DFT results

GaHfN in Cmcm by r2SCAN → ρ 9.09 g/cm3, energy relative to the most stable decomposition products 316 meV/atom, cohesive energy (E_coh) 5.63 eV atom⁻¹, N(E_F) 0.20 per eV per atom
Ti3Nb2Sb in P3c1 by r2SCAN → ρ 6.99 g/cm3, energy relative to the most stable decomposition products 6 meV/atom, cohesive energy (E_coh) 5.20 eV atom⁻¹, N(E_F) 0.94 per eV per atom
Y2NbS5 in P1 by r²SCAN+rVV10 → ρ 4.50 g/cm3, energy relative to the most stable decomposition products 53 meV/atom, cohesive energy (E_coh) 5.78 eV atom⁻¹
Sr2SeO5 in C2/m, no spin by r2SCAN → ρ 5.41 g/cm3, cohesive energy (E_coh) 4.57 eV atom⁻¹
Al3CO2 in R-3m by r²SCAN+rVV10 → ρ 3.42 g/cm3, energy relative to the most stable decomposition products 314 meV/atom, cohesive energy (E_coh) 5.75 eV atom⁻¹, N(E_F) 0.18 per eV per atom
ScGe3N5 in P3m1 by r2SCAN → ρ 5.36 g/cm3, energy relative to the most stable decomposition products 159 meV/atom, cohesive energy (E_coh) 4.85 eV atom⁻¹
CsPO3 in Cmce by r2SCAN → ρ 3.73 g/cm3, energy relative to the most stable decomposition products 16 meV/atom, cohesive energy (E_coh) 4.95 eV atom⁻¹
ZnScN in I4/mmm by r2SCAN → ρ 5.02 g/cm3, energy relative to the most stable decomposition products 287 meV/atom, cohesive energy (E_coh) 4.60 eV atom⁻¹, N(E_F) 0.13 per eV per atom
BeSiN2 in Pmc2_1 by r2SCAN → ρ 3.26 g/cm3, cohesive energy (E_coh) 5.91 eV atom⁻¹ [expt.: BeSiN2 (wurtzite, P63mc): density = 3.12 g/cm³ (pycnometric)]
ScSn2Bi3 in P-3m1 by r²SCAN+rVV10 → ρ 8.40 g/cm3, cohesive energy (E_coh) 3.23 eV atom⁻¹, N(E_F) 0.744 per eV per atom
Rb3CdO2(NO3) in C2/c by r2SCAN → ρ 3.95 g/cm3, energy relative to the most stable decomposition products 48 meV/atom, cohesive energy (E_coh) 3.33 eV atom⁻¹
Ba2HfNbTe6 in P1 by r2SCAN → ρ 5.98 g/cm3, energy relative to the most stable decomposition products 63 meV/atom, cohesive energy (E_coh) 4.30 eV atom⁻¹, N(E_F) 0.16 per eV per atom
YCoTiI7 in C2/m by r²SCAN+U+rVV10 → ρ 5.03 g/cm3, energy relative to the most stable decomposition products 57 meV/atom
Mo3O4 in I4_1/amd by r²SCAN+U → ρ 6.53 g/cm3, energy relative to the most stable decomposition products 211 meV/atom
Ra2Ba4Au3Sb3 in Amm2 by r²SCAN+rVV10 → ρ 7.28 g/cm3, energy relative to the most stable decomposition products 103 meV/atom, cohesive energy (E_coh) 3.65 eV atom⁻¹, N(E_F) 0.13 per eV per atom
Ru4B in P6_3/mmc by r2SCAN → ρ 11.33 g/cm3, energy relative to the most stable decomposition products 63 meV/atom, cohesive energy (E_coh) 6.36 eV atom⁻¹, N(E_F) 0.60 per eV per atom